Computed values

* Sr2MnSeO6 (I4/m): PBEsol (remark: not the ground state) volume 11.7 Å³/atom